crystal & symmetry & theory & remark & formation energy [eV per atom] \\
\hline
ordered Ti₁.₅Zr₀.₅BiP & P3m1 & HSE06 & - & -0.92 \\
Ba₂Au₄Zn₃Ga & P-4m2 & SevenNet-0 (machine-learned potential) & - & -0.57 \\
Mg2Sc6N & Fm-3m & WC & doubtful: it includes the strain energy of another functional's geometry & -0.47 \\
Nb₇Ge & I4/mmm & PET-OMat-S (machine-learned potential) & - & -0.06 \\
Sr₂Pd₃ZnGe₄ & P-4m2 & MS1 & - & -0.68 \\
PdFeCo₆ & Cmmm & PBEsol & - & 0.06 \\
SnHfWS6 & P3m1 & HSE06 & doubtful: it includes the strain energy of another functional's geometry & -0.79 \\
TaW₂ & P6₃/mmc & r2SCAN & - & 0.09 \\
HgGeO₃ & R-3c & HSE06 & doubtful: it includes the strain energy of another functional's geometry & -1.00 \\
K₂PdH₆ & Fm-3m & PET-MAD-S 1.6 (machine-learned potential) & - & -0.26 \\
Sn₃Zr₂SSe₉ & P3m1 & LDA & doubtful: it includes the strain energy of another functional's geometry & -0.78 \\
Ba₂AlSiP & P2₁/m & LDA & - & -0.69 \\